First-principles data

crystal, symmetry, case, method, remark, result
"H3PO4 cleavage of the Si-O bond of Si(CH2Cl)(CH3)2-OSiH3, a cluster model of a silylated oxide or low-k film, in water", -, "with 3 extra water molecules treated explicitly, 1 mol L⁻¹ etchant, direct pathway involving no adduct", PBE0-D3(BJ)/SMD//B3LYP-D4, this method missed its lab check; the change with temperature is unreliable, base-10 logarithm of the per-bond Eyring rate in s⁻¹ at 80 °C and an etchant concentration of 1 mol L⁻¹ -4.1; base-10 logarithm of the per-bond Eyring rate in s⁻¹ at 160 °C and an etchant concentration of 1 mol L⁻¹ -2.9
the gas-phase ligand exchange Sn(CH3)4 + SiCl(CH3)3 → Sn(CH3)3Cl + Si(CH3)4, -, -, PW6B95-D3(BJ)//ωB97X-D3(BJ), not checked against measurements, heat of reaction ΔH at 298 K -18.0 kJ/mol
"aminated m-HfO2(001) surface with bridging NH2 and bridging OH coverages of 3.8 and 3.8 nm⁻², respectively", -, "O atom (in C7H5CoO2; bonded to C, and to Hf of the surface) of reacted CoCp(CO)2 (turned into C7H7CoNO2 (with NH2 from the slab, on Hf)), surface coverage 0.95 nm⁻²", r2SCAN ΔSCF on r2SCAN+rVV10 geometries, "its lab check passed, but had no case like this; the surface is metastable, as it has a lower form; other products may be lower", "O 1s binding energy (referenced to the vacuum level of the adsorbate-free surface, calibrated to one measured line) 537.08 eV; O 1s binding energy shift relative to the substrate peak 2.37 eV; ΔBE_initial(O 1s) vs. substrate peak 1.80 eV; screening component of the substrate-referenced oxygen 1s binding-energy shift 0.57 eV"
inward O diffusion step at the NiSi(010) surface terminated by Ni and Si, -, "b<a<c axes, the most weakly bound of 3 adsorbed O atoms per cell (5.2 atoms/nm²), the others staying on the surface, from the minimum-energy site at the surface to the minimum-energy site in the 0–2.15 Å depth range", r2SCAN+rVV10 on rescaled rev-vdW-DF2 geometries, not checked against measurements; a lower route may have been missed, overall classical barrier height (ZPE excluded) 2.40 eV
Br-passivated 2×1 Si(100) surface with each dimer atom capped by a single Br, -, "one impact of a neutral 25 eV Cl atom, θi = 0°, b = 0.93 Å from Br at +2.1 Å and 0.70 Å from Si at 0 Å relative to the top, T_slab = 0 K, depth positive below the host's top atom and negative above", r2SCAN molecular dynamics, "one trajectory, not a mean", substrate kinetic energy Ek at 30.4 fs 8.71 eV; substrate kinetic energy Ek at 37.9 fs 10.48 eV; substrate kinetic energy Ek at 76.6 fs 17.24 eV; substrate kinetic energy Ek at 209.7 fs 11.61 eV; substrate kinetic energy Ek at 321 fs 4.22 eV; substrate kinetic energy Ek at 429 fs 6.30 eV
"reactant-side complex (gas-phase ligand exchange, AlH(CH3)Cl + BH3 → AlH2Cl + BH2CH3)", -, spin singlet, PW6B95-D3(BJ)//ωB97X-D3(BJ), not checked against measurements, "H_rel (298 K, separated reactants as zero) -170.2 kJ/mol"
(CH3)2NNH2* dissociation to CH3N(CH2)NH2* + H* on PF3/Ir(111) with 2.9 PF3 species/nm², -, 1.03 nm² surface supercell, r2SCAN+rVV10//rev-vdW-DF2, the same calculation in rev-vdW-DF2 missed its lab check on clean surfaces' barriers, "energy barrier for the surface reaction from the adsorbed initial state 0.90 eV; ETS(covered) − ETS(clean), both relative to the gas phase 0.06 eV"
the reactant complex of the gas-phase ligand exchange WCl5 + Ga(CH3)3 → W(CH3)Cl4 + Ga(CH3)2Cl, -, doublet, PW6B95-D3(BJ)//ωB97X-D3(BJ), not checked against measurements; strong spin-orbit coupling is left out, "H_rel (298 K, separated reactants as zero) -25.3 kJ/mol"
Mo2N, I41/amd, interstitial Sb, DFT (r2SCAN), -, q_Bader(Sb) -0.28 e; local magnetic moment on Sb 0 μ_B; relaxation volume ΔV_rel 27.8 Å³; nearest Sb–Mo separation 2.44 Å; nearest Sb–N separation 2.84 Å
amorphous In-Ga-Zn oxide (In:Ga:Zn = 2:1:3), -, "O atom (bonded to 2 In and 1 Ga; 2.47 Å from the defect) at an O vacancy holding two H (charge 0; as two H on metals; the missing O was bonded to 3 In and 1 Zn; nearest metals In at 2.0 Å, Zn at 2.3 Å, In at 2.5 Å, In at 2.5 Å and Zn at 2.6 Å)", DFT (r2SCAN), not checked against measurements; a learned potential made the glass; with the core hole its sign may differ, initial-state O 1s core-level shift (CLS) from the mean O binding energy in the defect-free film 0.06 eV; initial-state chemical shift of the O 1s XPS binding energy from the same atom's defect-free value 0.01 eV
"Ca-doped layered hexagonal ZnS (33.3% of cation sites, layers held flat)", -, "fully relaxed, single Zn32Ca16S48 SQS", DFT-PBEsol, not checked against measurements, unit-cell parameter a 4.217 Å; c lattice parameter 5.589 Å
a free-standing (101) film of 6 cation layers cut from tetragonal (P42/nmc) ZrO2, -, "indexed on a 3.6 × 3.6 × 5.2 Å cell, with 2 H2O taken up on each face, doped with 2 Gd for Zr and 1 O vacancy per 45 Å² cell, dopants in the outermost cation layer", r2SCAN+rVV10, not checked against measurements, "average bond-vector distortion on doping, cation layer 1 counted from the dopant side 0.39 Å; average bond-vector distortion on doping, cation layer 2 counted from the dopant side 0.15 Å; average bond-vector distortion on doping, cation layer 3 counted from the dopant side 0.06 Å; average bond-vector distortion on doping, cation layer 4 counted from the dopant side 0.02 Å; average bond-vector distortion on doping, cation layer 5 counted from the dopant side 0.01 Å; average bond-vector distortion on doping, cation layer 6 counted from the dopant side 0.00 Å"
Mo3Al, Pm-3n, "vacancy-assisted Ti migration, on the Mo sublattice, in a pair with one Mo vacancy", DFT (r2SCAN), this method missed its lab check; an upper bound, activation energy of diffusion at a fixed vacancy concentration 3.45 eV
reactant complex of the gas-phase ligand exchange SiH3N(CH3)2 + In(CH3)3 → SiH2(CH3)(N(CH3)2) + InH(CH3)2, -, spin singlet, PW6B95-D3(BJ)//ωB97X-D3(BJ), not checked against measurements, "H_rel (298 K, separated reactants as zero) -54.5 kJ/mol"
cubic diamond (C), -, "defect pair of a substitutional Be impurity and a substitutional Si impurity (BeC–SiC), ground-state configuration in each charge state", hybrid DFT (HSE06), the pair may not be bound, "defect level E(-1/-2) − Ev, hydrostatic strain with ΔV/V₀ = -1.5% 4.521 eV; defect level E(-1/-2) − Ev, hydrostatic strain with ΔV/V₀ = +1.5% 4.409 eV; (-1/-2) transition level above the valence band maximum under -2% biaxial (001) in-plane strain, for the lowest-energy orientation 4.474 eV; (-1/-2) transition level above the valence band maximum under +2% biaxial (001) in-plane strain, for the lowest-energy orientation 4.100 eV; Fermi level above EV at which the stable charge state changes between -1 and -2, for the lowest-energy defect orientation at -1% strain under uniaxial stress along [110] 4.511 eV; Fermi level above EV at which the stable charge state changes between -1 and -2, for the lowest-energy defect orientation at +1% strain under uniaxial stress along [110] 4.428 eV"
bilayer of a-HfO2 on top of a-In2O3, -, In atom (bonded to 5 O at 2.07 to 2.18 Å; 2.6 Å from the defect's centre; 2.4 Å into the amorphous In2O3 from the interface) at an O vacancy (charge +2; at the interface) in a stack, r2SCAN ΔSCF on HSE06 geometries, atoms' shifts narrowly missed their lab check; one small model of the interface; includes a wider rearrangement of the stack, ΔEB(In 3d) relative to the same atom in the defect-free system 0.40 eV
AlH(CH3)Cl(ads) → AlHCl(ads) + CH3(ads) on Ni2Al3(10-11) with Al termination, -, -, r2SCAN+rVV10//rev-vdW-DF2, the same calculation in rev-vdW-DF2 missed its lab check, energy barrier for the surface reaction from the adsorbed initial state 0.89 eV; apparent activation energy relative to the gas-phase reactant -1.55 eV
GeTe, R3m, "polar rhombohedral structure, in biaxial tension in (10-10), equal strains in the plane, free along its normal", DFT-PBEsol, past the first instability in r2SCAN, average biaxial true stress at 18% equibiaxial strain 4.79 GPa; average biaxial true stress at 20% equibiaxial strain 4.63 GPa
α-cristobalite SiO2(101) surface with 4.9 single silanol groups per nm², -, "band of the O-H stretch of hydrogen-bonded OH bonded to Si (one mode per cell) at the reacting site before the step O-HfCl3* + MeOH → O-HfCl2(OMe)* + HCl (earlier: HfCl4 binds at O-H and loses Cl as HCl), 1.6 nm² supercell", r2SCAN+rVV10, -, average interatomic distance in the bonds that stretch 0.969 Å; Cartesian IFC between the bonded atoms in the bond direction 45.3 eV/Å²; hydrogen-to-chlorine distance in the hydrogen bond 2.26 Å
TiO2 in the rutile structure with Gd on 1 of the Ti sites and H on 1 of the interstitial sites in 16 formula units, -, "lowest-energy config. found, stress = 0, SG P1, ideal rutile axes, a ≤ b", PBEsol on r2SCAN+rVV10 geometries, not checked against measurements; the rutile cell can't hold a distortion that may lower it, average BEC of Ti along a 5.95 e; mean Born effective charge Z*bb of Ti 5.98 e; mean Born effective charge Z*cc of Ti 7.23 e; average BEC of Gd along a 4.44 e; mean Born effective charge Z*bb of Gd 4.44 e; mean Born effective charge Z*cc of Gd 4.89 e
4H-SiC, P63mc, "Mg on Si's site next to Ti on Si's site, 4H polytype, charge 0, C1 symmetry, local vibrational mode: the 2nd highest of 4, mostly of atoms other than the defect's Mg, in a phonon gap", DFT (r2SCAN), "its lab check passed, but had no case like this; the ground state's spin is unsure", "²⁴Mg → ²⁶Mg isotope shift of the harmonic frequency (defect Mg atom substituted) -0.6 cm^-1; Δν_harm (¹²C→¹³C, one C at 2.12 Å from defect Mg) -13.4 cm^-1"
"rs-BaO (16-f.u. supercell, 2 Ba replaced with Ca)", -, "one quasi-random cell, stress-free, space group Fmm2, pseudocubic axes a ≤ b ≤ c", DFT (LDA), not checked against measurements; functionals disagree on whether it's polar; includes local shifts around the defects, average polar shift of Ba in the a direction 0.000 Å; average polar shift of Ba in the b direction 0.000 Å; average polar displacement of Ba along c 0.117 Å
Y-O bond breaking by HF2⁻(aq) in Y2O3 modeled as an YF2(H2O)-OY(OH)2(H2O) cluster, -, "3 extra explicit H2O, [etchant] = 1 M, incoming ligand coordinates to the metal first", r2SCAN-D4/SMD//B3LYP-D4, "this method missed its lab check; includes the metal's uptake of water; the metal may hold too few waters; forms with a further bridge, which can be much lower, were left out", ΔG of the product complex vs. separated reactants (25 °C) -115.4 kJ/mol
"amorphous mixed oxide of indium, gallium and zinc in the atomic proportions 1:3:2", -, "Ga atom (bonded to 5 O; 3.73 Å from the defect) at an O vacancy holding one H (charge +1; as H on metal; the missing O was bonded to 2 Ga and 2 Zn; nearest metals Zn at 1.7 Å, Ga at 1.9 Å, Ga at 2.3 Å, Zn at 2.4 Å and Ga at 3.4 Å)", HSE06 on r2SCAN geometries, such values missed their lab check; a learned potential made the glass, NQCC C_Q for Ga-71 -20.3 MHz